Simulation summary

With HSE06+D3(BJ), we obtain for niobium triselenide in P-1 (on the lattice of NbS3) a calculated band gap of 0.00 eV. As measured, unstrained NbSe3 (P21/m) has a band gap of 0 eV (a metal, no gap).

Calculations on FeNi8Ag2 in C2/m with MACE-MPA-0 (machine-learned potential) yield a bulk modulus of 164 GPa.

Calculations on TiMoAs2 in Pmc2_1 (-1% uniaxial strain along [001]) with PET-OMat-S (machine-learned potential) yield a V/N of 16.8 Å^3/atom.

With LDA, we obtain for GeSi5 in P-3m1 (-1% uniaxial strain along [0001]) (remark: doubtful: the gap is so narrow that the bands may be inverted) a CBM effective mass of 0.27 m_0.

Calculations on MnCo3 in R-3m with MACE-MPA-0 (machine-learned potential) yield an elastic stiffness c44 of 65.05 GPa, a ν_VRH of 0.249, a longitudinal acoustic velocity (polycrystalline average) of 5.103 km s⁻¹, a shear sound speed (polycrystalline) of 2.948 km s⁻¹ and a Debye characteristic temperature from elastic data of 435.8 K.

Calculations on LuSeH in P-6m2 with MACE-MPA-0+D3(BJ) (machine-learned potential) yield a heat of formation of -1.55 eV atom⁻¹.

Calculations on CdAt2 in I-42d with PET-MAD-S 1.6 (machine-learned potential) (remark: doubtful: it relaxed to a cell whose proportions differ from the given one's by over 8%) yield an elastic stiffness c44 of 6.60 GPa, a ν_VRH of 0.348, a longitudinal acoustic velocity (polycrystalline average) of 1.653 km s⁻¹, a shear sound speed (polycrystalline) of 0.797 km s⁻¹ and a Debye characteristic temperature from elastic data of 75.73 K.

With MACE-MPA-0 (machine-learned potential), we obtain for Ta3Ru in P4/mmm a V/N of 17.1 Å^3/atom.

Calculations on Ga2In5As2Sb5 in R3m with GGA-PBEsol yield a calculated band gap of 0.00 eV.

Calculations on Co3Au3Sn2 in Pm (-2% uniaxial strain along [010]) with HSE06 yield a calculated band gap of 0.00 eV.

With r2SCAN+rVV10, we obtain for Ga4PAsSb2 in Amm2 (at 0.5 GPa) a median energy of optical transitions of 3.777 eV.

Calculations on NiGeO3 in R-3 (R-3 order with 25% unlike pairs) with r2SCAN+rVV10 yield a largest atomic spin magnetic moment of 1.685 μB.

With optB88-vdW, we obtain for ordered Ga0.5Al0.5As in R3m a CBM effective mass of 0.07 m_0.

Calculations on Ag3BrI2 in Imm2 with GGA-PBEsol yield a CBM effective mass of 0.16 m_0.

Calculations on Mn2Fe5Pt3 in P2/m with r²SCAN yield a magnetic moment per atom of 2.24 μB per atom.

With GGA-PBEsol, we obtain for ordered Hf0.5Zr0.5Rh2 in F-43m a heat of formation of -0.61 eV atom⁻¹.

Calculations on Au6Cd in R-3 with HSE06 yield a calculated band gap of 0.00 eV.

Calculations on MoNi3 in Pmmn (+2.4% biaxial strain in the (001) plane) with EAM (force field) yield a total energy per atom referenced to zero strain of 7.401 meV atom⁻¹ and a half-trace of the in-plane stress tensor (compression negative) of 3.977 GPa.

Calculations on Pb2HfTiO6 in Fm-3m with r²SCAN yield a V/N of 13.1 Å^3/atom.

Calculations on Zr2Mo2CN3 in Imm2 (+0.5% uniaxial strain along [010]) with SevenNet-l3i5 (machine-learned potential) yield a V/N of 11.8 Å^3/atom.

Calculations on ZrTi2V6 in C2/m with r²SCAN (remark: doubtful: the cell may not be fully relaxed) yield a V/N of 15.1 Å^3/atom.

Calculations on CaCrRh2 in P4/mmm with PBEsol+SOC yield a magnetic moment per atom of 0.52 μB per atom.

With LDA, we obtain for Cu2Ge2SSe3 in I4/mmm (at 4 GPa) a density of states N(E) averaged over approximately EF ± 0.2 eV of 0.481 states/eV per atom.

Calculations on In4AlN3Sb2 in Cm with r²SCAN yield a D_calc of 6.196 g cm⁻³, an avg. NN distance rNN of 2.218 angstrom, a lattice parameter a of 11.60 angstrom, a b-axis length of 3.339 angstrom, a cell parameter along the c axis of 11.54 angstrom and a cell angle beta (conventional cell) of 112.3 °.

With GW (G₀W₀@PBE), we obtain for ordered Al0.5Ga0.5 in R-3m (-1.5% biaxial strain in the (0001) plane) a density of states N(E) averaged over approximately EF ± 0.2 eV of 0.368 states/eV per atom and a mean Fermi velocity ⟨vF⟩ of 14.65 10⁵ m/s.

With LAK, we obtain for ordered In0.5Al0.5Te in Cm (-1.5% uniaxial strain along [100]) a calculated band gap of 0.94 eV.

With HSE06+BSE, we obtain for helium in Im-3m (at 1.5 GPa) an Eb^exc of the direct-exciton ground state of 5.542 eV, an energy of the first bright exciton of 16.20 eV and a refractive index n at 589 nm with electron-hole interaction of 1.178.

With HSE06, we obtain for Na2CN2 in C2/m (+1% biaxial strain in the (001) plane) a lattice parameter a of 5.065 angstrom, a b-axis length of 5.038 angstrom, a cell parameter along the c axis of 5.563 angstrom, a D_calc of 2.149 g cm⁻³, an avg. NN distance rNN of 1.699 angstrom and a shortest bond length from N to its first coordination sphere of 1.232 angstrom.

Calculations on B8 barium oxide with HSE06 yield a lowest photon energy hν with α ≥ 10 μm⁻¹ of 5.133 eV, a reflectance R at λ = 589 nm of 10.84 %, a refractive index at 589 nm of 1.982, an absorption index k at 589 nm of 0.000 and a refractive index at 193 nm of 2.330. In the lab, BaO (Fm-3m) shows a refractive index of 1.98 (at 589.3 nm, 293 K).

With HSE12s, we obtain for W4PtGaS8 in F-43m a calculated band gap of 0.00 eV.

With GLLB-SC, we obtain for BeCN2 in I-42d (+0.75% biaxial strain in the (001) plane) a calculated minimum direct band gap of 6.993 eV.

Calculations on NbGeO4 in Cmmm (-2% biaxial strain in the (001) plane) with GGA-PBEsol yield a calculated band gap of 0.00 eV.